DFT results

When Y2Cu5Ga5 (Pmmm) is calculated with r²SCAN, the resistivity × MFP, worst axis is 15.0 ×10⁻¹⁶ Ω m².

When Tl2AuBr5 (C2/m) is calculated with r2SCAN+rVV10, the formation energy relative to the convex hull is 20 meV per atom, the cohesive energy per atom is 2.57 eV atom⁻¹, the mass density is 6.71 g cm⁻³ and the formation energy E_f calculated with spin–orbit coupling (SOC) is -0.540 eV atom⁻¹.

When Sc6Pd2Si (P-62m) is calculated with r²SCAN, the Sc–Pd nearest-neighbor distance is 2.72 angstrom and the Sc–Si nearest-neighbor distance is 2.77 angstrom.

When Sr3RuN3 (P63/m) is calculated with r²SCAN, the rigidity modulus is 37.5 GPa, the modulus of elasticity is 94.4 GPa, the ν is 0.26, the mass density is 4.88 g cm⁻³, the B is 64.5 GPa and the A_U is 0.04.

When KNpS2 (R-3m) is calculated with r2SCAN+rVV10, the Np–S nearest-neighbor distance is 2.84 angstrom and the K–S nearest-neighbor distance is 3.20 angstrom.

When ordered Ba0.5Sr0.5CdOS (P3m1) is calculated with HSE, the theoretical lowest direct bandgap is 3.04 eV and the theoretical energy gap including spin-orbit interaction is 3.02 eV.

When FeAm4OS6 (P63mc) is calculated with r²SCAN, the unscreened plasma frequency is 0.61 eV, the rms band velocity at the Fermi level is 0.57 ×10⁵ m/s, the λ × ρ_0 is 80.8 ×10⁻¹⁶ Ω m², the smallest principal plasma frequency is 0.58 eV, the maximum Drude plasma frequency is 0.63 eV and the resistivity × MFP along the best axis is 77.8 ×10⁻¹⁶ Ω m².

We ran r²SCAN on MgZn3Al3 (P63/m) and found that its real permittivity ε′ at 633 nm is -45 and its imaginary part of the relative permittivity at 633 nm is 25.

We ran r²SCAN on Eu2MgReO6 (P21/c) and found that its Eu 5d contribution to N(E_F) in states per eV per Eu atom is 0.054, its Eu 4f contribution to N(E_F) in states per eV per Eu atom is 2.43, its Re 5d contribution to N(E_F) in states per eV per Re atom is 1.13 and its O 2p contribution to N(E_F) in states per eV per O atom is 0.15.

When Tl2S5 (P212121) is calculated with r2SCAN+rVV10, the formation energy from the elements is -0.20 eV atom⁻¹.

We ran r²SCAN on Ni3Cu4Zn (C2/m) and found that its formation energy from the elements is -0.02 eV atom⁻¹.

When Hf2Al3 (Fdd2) is calculated with r²SCAN, the average volume per atom is 17.9 A^3/atom.